Computed values

Within DFT (PBEsol), C solute at the Σ9 (114)[1-10] STGB in fcc Cu (boundary loaded with 0.92 solute atoms per nm²) (remark: the same calculation in r2SCAN missed its lab check; a lower structure may exist) is found to have a min. E_seg, E(most stable segregation site) − E(most stable site in bulk Cu) of -0.57 eV.